Calculated properties

Crystal & Case & Theory & Remark & Result \\
\hline
dissociation of star-shaped C4* into CCC* and C* on Ir(111) & star-C4: three bare carbon atoms around a fourth & harmonic transition-state theory on rev-vdW-DF2 & this method missed its lab check on barriers & lg(k$_{fwd}$/s⁻¹) at 200 °C 5.9; lg(k$_{fwd}$/s⁻¹) at 300 °C 7.2; lg(k$_{fwd}$/s⁻¹) at 400 °C 8.2; log10 k$_b$ (s⁻¹ per site, unit coverages) at 300 °C 3.8 \\
F-transfer step from adsorbed SiF$_2$(CH$_3$)$_2$ to the Ru(0001) surface, SiF$_2$(CH$_3$)$_2$* → SiF(CH$_3$)$_2$* + F* & - & harmonic transition-state theory on optB88-vdW//rev-vdW-DF2 & the same calculation in rev-vdW-DF2 missed its lab check on barriers; DFT didn't follow the whole path & lg(k$_{fwd}$/s⁻¹) at 200 °C 3.3; lg(k$_{fwd}$/s⁻¹) at 300 °C 4.9; lg(k$_{fwd}$/s⁻¹) at 400 °C 6.0; log10 k$_b$ (s⁻¹ per site, unit coverages) at 300 °C 9.6; log10 of the reactive sticking coefficient at 300 °C -6.8 \\
O-transfer step from adsorbed HCOO to the Mo(321) surface, HCOO* → HCO* + O* & - & harmonic transition-state theory on r2SCAN+rVV10//rev-vdW-DF2 & the same calculation in rev-vdW-DF2 missed its lab check on barriers & lg(k$_{fwd}$/s⁻¹) at 200 °C 8.9; lg(k$_{fwd}$/s⁻¹) at 300 °C 9.5; lg(k$_{fwd}$/s⁻¹) at 400 °C 10.0; log10 k$_b$ (s⁻¹ per site, unit coverages) at 300 °C -2.4 \\
Nb(CH$_3$)$_2$Cl$_2$* → Nb(CH$_3$)$_2$Cl* + Cl* on the Si-terminated NbSi$_2$(10-12) surface & - & harmonic transition-state theory on r2SCAN+rVV10//rev-vdW-DF2 & the same calculation in rev-vdW-DF2 missed its lab check on barriers; the surface itself rearranges; the barrier may be far too high, as the path may not begin at the reactant's lowest pose & lg(k$_{fwd}$/s⁻¹) at 200 °C 4.5; lg(k$_{fwd}$/s⁻¹) at 300 °C 6.0; lg(k$_{fwd}$/s⁻¹) at 400 °C 7.0; log10 k$_b$ (s⁻¹ per site, unit coverages) at 300 °C -0.4 \\
the reaction SiCl* → Cl* + Si* on Si-terminated tetragonal MoSi2(112) & - & harmonic transition-state theory on optB88-vdW//rev-vdW-DF2 & the same calculation in rev-vdW-DF2 missed its lab check on barriers; the surface itself rearranges; the saddle has no imaginary mode on a rigid slab; the saddle is mainly another motion than the bond's breaking & lg(k$_{fwd}$/s⁻¹) at 200 °C 10.3; lg(k$_{fwd}$/s⁻¹) at 300 °C 10.7; lg(k$_{fwd}$/s⁻¹) at 400 °C 11.0 \\
the reaction SiBr3I* → SiBr3* + I* on Si-terminated C49-TiSi2(021) (axes a < c < b) & - & harmonic transition-state theory on rev-vdW-DF2 & this method missed its lab check on barriers & lg(k$_{fwd}$/s⁻¹) at 200 °C 12.3; lg(k$_{fwd}$/s⁻¹) at 300 °C 12.3; lg(k$_{fwd}$/s⁻¹) at 400 °C 12.4; log10 k$_b$ (s⁻¹ per site, unit coverages) at 300 °C 0.4; log10 of the reactive sticking coefficient at 300 °C -0.1 \\
H-transfer step from adsorbed CCHCHC to the Rh(211) surface, CCHCHC* → CCHCC* + H* & - & harmonic transition-state theory on optB88-vdW//rev-vdW-DF2 & the same calculation in rev-vdW-DF2 missed its lab check on barriers & lg(k$_{fwd}$/s⁻¹) at 200 °C 1.6; lg(k$_{fwd}$/s⁻¹) at 300 °C 3.7; lg(k$_{fwd}$/s⁻¹) at 400 °C 5.2; log10 k$_b$ (s⁻¹ per site, unit coverages) at 300 °C 7.7 \\
AlH$_3$Br* + ScBr$_2$* → AlH$_2$Br* + ScHBr$_2$* step on the (111) surface of Al$_3$Sc with mixed Al/Sc termination & - & harmonic transition-state theory on optB88-vdW//rev-vdW-DF2 & the same calculation in rev-vdW-DF2 missed its lab check on barriers; a lower minimum lies just before the saddle; further bonds break past the saddle & log10 of the forward rate coefficient in s⁻¹ per surface site at 200 °C, for unit coverages of the reactants 13.0; log10 of the forward rate coefficient in s⁻¹ per surface site at 300 °C, for unit coverages of the reactants 13.1; log10 of the forward rate coefficient in s⁻¹ per surface site at 400 °C, for unit coverages of the reactants 13.1 \\
the reaction SiO* → O* + Si* on Si-terminated CoSi2(111) & - & harmonic transition-state theory on rev-vdW-DF2 & this method missed its lab check on barriers & lg(k$_{fwd}$/s⁻¹) at 200 °C 1.8; lg(k$_{fwd}$/s⁻¹) at 300 °C 3.7; lg(k$_{fwd}$/s⁻¹) at 400 °C 5.1; log10 k$_b$ (s⁻¹ per site, unit coverages) at 300 °C 9.7; log10 of the reactive sticking coefficient at 300 °C 0.0 \\
reaction AlH(Me-amd)* → Al(Me-amd)* + H* on Al-terminated θ-CuAl2(001) & Me-amd: N,N'-dimethylacetamidinate & harmonic transition-state theory on rev-vdW-DF2 & this method missed its lab check on barriers & lg(k$_{fwd}$/s⁻¹) at 200 °C 6.6; lg(k$_{fwd}$/s⁻¹) at 300 °C 8.0; lg(k$_{fwd}$/s⁻¹) at 400 °C 9.0; log10 k$_b$ (s⁻¹ per site, unit coverages) at 300 °C 10.0 \\
the reaction Al(CH3CH(CH3)O)I2* → AlI2* + CH3CH(CH3)O* on Al-terminated γ-TiAl(110) & - & harmonic transition-state theory on rev-vdW-DF2 & this method missed its lab check on barriers & lg(k$_{fwd}$/s⁻¹) at 200 °C 4.9; lg(k$_{fwd}$/s⁻¹) at 300 °C 6.4; lg(k$_{fwd}$/s⁻¹) at 400 °C 7.4; log10 k$_b$ (s⁻¹ per site, unit coverages) at 300 °C 8.8; log10 of the reactive sticking coefficient at 300 °C 0.0 \\
Rh(PF$_3$)$_4$* → Rh(PF$_3$)$_3$* + PF$_3$* on Si-terminated RhSi(011) (MnP-type, b < a < c) & - & harmonic transition-state theory on r2SCAN+rVV10//rev-vdW-DF2 & the same calculation in rev-vdW-DF2 missed its lab check on barriers; no saddle, as the path falls straight to the products & lg(k$_{fwd}$/s⁻¹) at 200 °C 12.0; lg(k$_{fwd}$/s⁻¹) at 300 °C 12.1; lg(k$_{fwd}$/s⁻¹) at 400 °C 12.2; log10 k$_b$ (s⁻¹ per site, unit coverages) at 300 °C -4.9 \\